Calculated properties

We ran r2SCAN+rVV10 on LiNiN (P6̄m2) and found that its volume per atom is 12 A^3/atom.